Computed values

Formula & Space group & System & Theory & Remark & Result \\
\hline
Ge3 La1 Pt1 & P2/m & - & HSE06 & doubtful & density of states N(E) averaged over approximately E$_F$ ± 0.2 eV 0.260 states/eV per atom \\
L12 Pd$_3$Ag & - & (111) facet, 11.3 Å slab & BEEF-vdW & - & work function φ 5.3 eV \\
Ni1 O1 & Fm$\bar{3}$m & substitutional Sb on the Ni site, 1/16 substitution & HSE06 & not the ground state & total magnetic moment per cell 29 μ_B; largest single-site spin moment (m$_{max}$) 1.690 μ_B \\
Ga3 La2 Pt4 Sc1 & P$\bar{4}$m2 & neutral vacancy on the Pt sublattice (site 2 of 3), 30 atoms/cell & HSE06 & - & density of states N(E) averaged over approximately E$_F$ ± 0.4 eV 0.519 states/eV per atom \\
As5 In8 N3 & I$\bar{4}$m2 & substitutional Se on the As site (site 1 of 2), 1/10 substitution & r2SCAN & - & cell length a 8.045 Å; c-axis length 11.44 Å; average bond length at the dopant site (4 nearest neighbors) 2.707 Å; change in average atomic volume 0.419 % \\
Ba2AuN & R-3m & (11-20) surface, 10.0 Å film & PBEsol & - & E$_{surf}$ 0.5 J/m2 \\
NbRuGe & P-6m2 & (11-20) surface, 4.2 Å film & r2SCAN & doubtful & density of states N(E) averaged over approximately E$_F$ ± 0.2 eV 0.808 states/eV per atom \\
ordered NiSe$_{0.5}$S$_{1.5}$ & P$\bar{3}$m1 & two-dimensional structure, N = 2 layers & MS1 & - & density of states N(E) averaged over approximately E$_F$ ± 0.2 eV 0.406 states/eV per atom \\
ordered In$_{0.125}$Ga$_{0.375}$Al$_{0.5}$As & C2 & neutral antisite Al on the Ga sublattice (site 1 of 2), 32-atom supercell, referenced to the pure elements & LDA & doubtful: it includes the strain energy of another functional's geometry & formation energy -0.3 eV \\
La2Ni4P3 & I-4m2 & neutral P vacancy (6-fold site), 36-atom cell, from the pure elements & HSE06 & doubtful: it includes the strain energy of another functional's geometry & formation energy 3.8 eV \\
CdZnHg2Se3Te & Cm & - & SCAN0 & doubtful: it includes the strain energy of another functional's geometry & mixing energy relative to CdHg$_3$Se$_3$Te and CdZn$_3$Se$_3$Te in the R3m structure -1.691 meV/atom \\
Br1 Cl5 Cs2 Ni1 & I4mm & substitutional I on the Cl site (site 1 of 2), 5% I-doped & PBEsol & - & median energy of optical transitions 1.662 eV \\